DFT results

Compound & Case & Functional & Remark & Result \\
\hline
a 6-atom Mo cluster on bare GaN(10-10) & lowest form found, unreacted with the surface & PBEsol & the same calculation in r2SCAN+rVV10 missed its lab check; a larger cell may hold a lower, longer shape; rests on an intact structure that is metastable against reacting with the surface; the program warned about an electronic state; the flat form isn't level & E_4 + E_2 − E$_{N}$ (adsorbed clusters, N the total number of atoms) 2.36 eV; E_3 + E_3 − E$_{N}$ (adsorbed clusters, N the total number of atoms) 3.03 eV \\
Ir_6 cluster supported on a WS$_{2}$ monolayer & lowest form found, unreacted with the surface & r2SCAN+rVV10 & this method missed its lab check; rests on an intact structure that is metastable against reacting with the surface & E_4 + E_2 − E$_{N}$ (adsorbed clusters, N the total number of atoms) 4.81 eV \\
a 6-atom Mo cluster on a free monolayer of MoS2, with one top S in 16 missing & lowest form found, unreacted with the surface & rev-vdW-DF2 & the same calculation in r2SCAN+rVV10 missed its lab check; each separated part has a vacancy of its own; rests on an intact structure that is metastable against reacting with the surface & E_4 + E_2 − E$_{N}$ (adsorbed clusters, N the total number of atoms) 1.15 eV; E_3 + E_3 − E$_{N}$ (adsorbed clusters, N the total number of atoms) 2.21 eV \\
6-atom cobalt nucleus on the clean RuO$_{2}$(110) surface & lowest form found, unreacted with the surface & PBEsol & the same calculation in r2SCAN+rVV10 missed its lab check; rests on an intact structure that is metastable against reacting with the surface; the slab's magnetism may be an artefact & E_4 + E_2 − E$_{N}$ (adsorbed clusters, N the total number of atoms) 1.19 eV; E_3 + E_3 − E$_{N}$ (adsorbed clusters, N the total number of atoms) 1.13 eV \\